Calculated properties

compound  symmetry  system  functional  mean transverse strain [%]
BaAl4  I4/mmm, #139  +0.75% [001] uniaxial strain  r2SCAN  -0.207
Ti3NbN4  P4/mmm  -1.2% uniaxial strain along [110]  PBE  0.207
LaMn2Si2  I4/mmm, #139  +4.5% [110] uniaxial strain  PBE  -1.099
Co2PtPdSi2  P-4m2, #115  +3% [001] uniaxial strain  PBE  -0.737